First-principles data

[transition-state theory on r²SCAN+rVV10] amorphous Al2O3 film surface with an areal OH density of 7.2/nm², reaction Si3H8 → SiH(SiH3)2* + H*, 1.11 nm² cell, gas at 10 Pa (remark: this method missed its lab check on sticking probabilities; a higher saddle may lie on the way; includes a surface proton's move; one patch of a glass that a learned potential made; the slab has a lower form; with estimated vibrations): log10(A / s⁻¹) for the reaction from the adsorbed state at 250 °C = 11.4, base-10 logarithm of the unimolecular rate constant from the adsorbed state in s⁻¹ at 250 °C = -2.6
[transition-state theory on r²SCAN+rVV10] Ru (0001), bare, reaction Ru(dmbd)(CO)3 → C9H9O3Ru* + H* (by C-H scission; Ru(dmbd)(CO)3 = tricarbonyl(2,3-dimethylbutadiene)ruthenium) at a full inhibitor layer of butanethiol (bound by BuSH → C4H9S* + ½ H2; 5.7 per nm²), 1.57 nm² cell, gas at 10 Pa (remark: not checked against measurements; a structure isn't fully relaxed; from a constrained structure, not a true saddle; with estimated vibrations): log10(A / s⁻¹) for the reaction from the adsorbed state at 250 °C = 11.7, base-10 logarithm of the unimolecular rate constant from the adsorbed state in s⁻¹ at 250 °C = -53.8
[transition-state theory on r²SCAN+rVV10] amorphous SiO2 film surface with an areal OH density of 4.1/nm², reaction [C4H12NSi]* + Ru(acac)2(CO)2 → [C4H12NSi]Ru(acac)2(CO)* + CO (Ru(acac)2(CO)2 = bis(acetylacetonato)dicarbonylruthenium) at a full inhibitor layer of bis(dimethylamino)dimethylsilane (bound by SiMe2(NMe2)2 + H* → SiC4H12N* + C2H7N; 2.1 per nm²), less one molecule per cell,, 1.45 nm² cell, gas at 10 Pa (remark: not checked against measurements; one patch of a glass that a learned potential made; the reference layer relaxed to a lower form; the slab has a lower form; with estimated vibrations): log10(A / s⁻¹) for the reaction from the adsorbed state at 250 °C = 11.7, base-10 logarithm of the unimolecular rate constant from the adsorbed state in s⁻¹ at 250 °C = -10.9
[transition-state theory on r²SCAN+rVV10] bare Cu(111), reaction Hf(NEtMe)4 → Hf(NEtMe)3* + NEtMe* (Hf(NEtMe)4 = tetrakis(ethylmethylamido)hafnium) at a full inhibitor layer of butylphosphonic acid (bound by BuPO3H2 → PC4H10O3* + ½ H2; 5.4 per nm²), 1.48 nm² cell, gas at 10 Pa (remark: not checked against measurements; a surface atom is drawn up, over an unknown barrier; from a constrained structure, not a true saddle; its electronic state is in doubt; with estimated vibrations): log10(A / s⁻¹) for the reaction from the adsorbed state at 250 °C = 10.9, base-10 logarithm of the unimolecular rate constant from the adsorbed state in s⁻¹ at 250 °C = -27.2
[transition-state theory on r²SCAN+rVV10] a-Si3N4 surface bearing 4.3 NH2 groups and 4.3 NH groups per nm², reaction N-[C4H8O]* + Hf(NMe2)4 → N-Hf(NMe2)3* + [C4H8O]NMe2* (Hf(NMe2)4 = tetrakis(dimethylamido)hafnium) at a full inhibitor layer of butanal (bound by butanal → C4H8O*; 0.9 per nm²), 1.16 nm² cell, gas at 10 Pa (remark: not checked against measurements; its edge-sharing tetrahedra may be unusually reactive; one patch of a glass that a learned potential made; the slab has a lower form; with estimated vibrations): log10(A / s⁻¹) for the reaction from the adsorbed state at 250 °C = 13.1, base-10 logarithm of the unimolecular rate constant from the adsorbed state in s⁻¹ at 250 °C = -10.3
[transition-state theory on r²SCAN+rVV10] amorphous HfO2 film surface with an areal OH density of 6.7/nm², reaction HfCl4 → HfCl3* + Cl* at a full inhibitor layer of bis(dimethylamino)dimethylsilane (bound by SiMe2(NMe2)2 + H* → SiC4H12N* + C2H7N; 1.7 per nm²), 1.19 nm² cell, gas at 10 Pa (remark: not checked against measurements; includes a rearrangement of the surface; one patch of a glass that a learned potential made; with estimated vibrations): log10(A / s⁻¹) for the reaction from the adsorbed state at 250 °C = 13.0, base-10 logarithm of the unimolecular rate constant from the adsorbed state in s⁻¹ at 250 °C = 2.3
[transition-state theory on r²SCAN+rVV10] bare W(110), reaction [C2H5S]* + Mo(CO)6 → [C2H5S]Mo(CO)5* + CO at a full inhibitor layer of ethanethiol (bound by EtSH → C2H5S* + ½ H2; 6.1 per nm²), 1.48 nm² cell, gas at 10 Pa (remark: not checked against measurements; from a constrained structure, not a true saddle; with estimated vibrations): log10(A / s⁻¹) for the reaction from the adsorbed state at 250 °C = 10.0, base-10 logarithm of the unimolecular rate constant from the adsorbed state in s⁻¹ at 250 °C = -32.2
[transition-state theory on r²SCAN+rVV10] Mo (110), bare, reaction MoF6 → MoF4* + F* + F* (in which further bonds part too), 1.12 nm² cell, gas at 10 Pa (remark: this method missed its lab check on sticking probabilities; with estimated vibrations): log10(A / s⁻¹) for the reaction from the adsorbed state at 250 °C = 12.6, base-10 logarithm of the unimolecular rate constant from the adsorbed state in s⁻¹ at 250 °C = 12.2
[transition-state theory on r²SCAN+rVV10] bare TiN(100) surface, reaction BuNH2 → C4H10N* + H* (by N-H scission, with the H going to the surface's N; BuNH2 = butylamine), 1.16 nm² cell, gas at 10 Pa (remark: this method missed its lab check on sticking probabilities): log10(A / s⁻¹) for the reaction from the adsorbed state at 250 °C = 12.7, base-10 logarithm of the unimolecular rate constant from the adsorbed state in s⁻¹ at 250 °C = 4.4